Simulation summary

Crystal	Space group	System	Functional	Remark	Energy relative to the P1 order [meV/atom]
ScInSiGeO7	C2	C2 order with 0% unlike pairs	LAK	doubtful: it includes the strain energy of another functional's geometry	-0.092
monoclinic ordered Ga0.5Al0.5As	Cm	chemically ordered, R3m	GFN1-xTB (tight binding)	-	3.816